Computed values

Within SevenNet-l3i5 (machine-learned potential), Cs2SrPb2Se4 (space group C2/m) is found to have a lowest zone-centre optic mode frequency (negative when imaginary) of 21.91 1/cm. Within r²SCAN, Rb$_{2}$NaAgTiSe$_{4}$ (space group C222, no. 21) (pressure: 4 GPa) is found to have a lowest zone-centre optic mode frequency (negative when imaginary) of 18.48 1/cm, a ⟨ε$_{∞}$⟩ of 4.773 and a n$_{avg}$ (long-wavelength limit, mean over directions) of 2.185. Within r²SCAN, InGa2N2As (space group P3m1) (+3.6% biaxial strain in the (10-10) plane, other dimensions held) is found to have a lowest zone-centre optic mode frequency (negative when imaginary) of 63.52 1/cm. SrNiZnGa (space group R3m, no. 160) (lattice parameters set to SrAgZnGa values) was studied in r²SCAN, where its lowest zone-centre optic mode frequency (negative when imaginary) equals 55.88 1/cm.